compound; system; theory; remark; result
amorphous mixed oxide of indium, gallium and zinc in the atomic proportions 1:3:2; "Ga atom (bonded to 4 O; 3.97 Å from the defect) at an O vacancy holding one H (charge -1; as H on metal; the missing O was bonded to 2 In, 1 Ga and 1 Zn; nearest metals In at 2.0 Å, In at 2.2 Å, Ga at 2.2 Å, Zn at 2.3 Å and Ga at 3.5 Å)"; LAK on r²SCAN geometries; "such values missed their lab check; a learned potential made the glass; metals trap two of the electrons, and in HSE06 such forms are almost never as stable as charge +1"; nuclear quadrupole coupling constant C_Q of ⁷¹Ga 16.2 MHz
amorphous InGaZnO4 (cooled at 3 K/ps); "Ga atom (bonded to 4 O; 2.82 Å from the defect) at an O vacancy holding two H (charge 0; as two H on metals; the missing O was bonded to 2 In, 1 Ga and 1 Zn; nearest metals Ga at 1.7 Å, Zn at 2.0 Å, In at 2.2 Å, In at 2.6 Å and Zn at 3.3 Å)"; r²SCAN; "such values missed their lab check; a learned potential made the glass"; "nuclear quadrupole coupling constant C_Q of ⁷¹Ga -16.8 MHz; EFG asymmetry parameter η 0.88"
amorphous Ga-Zn oxide (Ga:Zn = 5:1); "Ga atom (bonded to 4 O; 3.48 Å from the defect) at interstitial H (charge -1; as H on metal; nearest metals Ga at 1.6 Å, Ga at 2.4 Å, Ga at 2.9 Å, Ga at 3.0 Å and Zn at 3.1 Å)"; LAK on r²SCAN geometries; "such values missed their lab check; a learned potential made the glass; usually not the lowest form at this charge"; nuclear quadrupole coupling constant C_Q of ⁷¹Ga 14.5 MHz
amorphous mixed oxide of indium, gallium and zinc in the atomic proportions 1:4:1; Ga atom (bonded to 4 O at 1.83 to 1.89 Å) (the 3rd highest in coupling of 3 such), sample 2, generated by quenching, no defect introduced; r²SCAN with semicore states; "such values missed their lab check; a learned potential made the glass"; nuclear quadrupole coupling constant C_Q of ⁷¹Ga -5.8 MHz
amorphous mixed oxide of indium, gallium and zinc in the atomic proportions 2:1:1; "Ga atom (neighbours O at 1.79, 1.85, 1.86 and 1.99 Å; nearest metal Zn at 2.88 Å; 2.07 Å from the defect) at an O vacancy (charge +2; the missing O was bonded to 1 In, 1 Ga and 1 Zn; nearest metals Ga at 2.1 Å, Zn at 2.1 Å, In at 2.3 Å, In at 3.7 Å and In at 3.8 Å)"; HSE06 on r²SCAN geometries; "such values missed their lab check; a learned potential made the glass"; "nuclear quadrupole coupling constant C_Q of ⁷¹Ga 39.5 MHz; EFG asymmetry parameter η 0.42"
amorphous mixed oxide of indium, gallium and zinc in the atomic proportions 3:1:2; "Ga atom (bonded to 6 O; to 5 O without the defect; 3.93 Å from the defect) at interstitial H (charge -1; as H on metal; nearest metals Zn at 1.7 Å, Zn at 1.7 Å, In at 3.0 Å, In at 3.2 Å and Ga at 3.3 Å)"; r²SCAN; "such values missed their lab check; a learned potential made the glass; the structure isn't a minimum in HSE06; usually not the lowest form at this charge; includes a lasting rearrangement of the glass"; "nuclear quadrupole coupling constant C_Q of ⁷¹Ga 10.6 MHz; EFG asymmetry parameter η 0.16"
amorphous In-Ga oxide (In:Ga = 1:1); "Ga atom (bonded to 5 O; to 4 O without the defect; 3.70 Å from the defect) at an O vacancy (charge +2; the missing O was bonded to 2 In and 1 Ga; nearest metals In at 2.1 Å, In at 2.4 Å, Ga at 2.6 Å, Ga at 3.6 Å and In at 3.7 Å)"; LAK on r²SCAN geometries; "such values missed their lab check; a learned potential made the glass; includes a lasting rearrangement of the glass"; nuclear quadrupole coupling constant C_Q of ⁷¹Ga 20.0 MHz
amorphous Ga₂O₃ (a-Ga₂O₃); "Ga atom (bonded to 5 O; 3.80 Å from the defect) at an O vacancy (charge +2; the missing O was bonded to 3 Ga; nearest metals Ga at 2.3 Å, Ga at 2.4 Å, Ga at 2.7 Å, Ga at 3.0 Å and Ga at 3.3 Å)"; HSE06 on r²SCAN geometries; "such values missed their lab check; a learned potential made the glass"; nuclear quadrupole coupling constant C_Q of ⁷¹Ga -18.5 MHz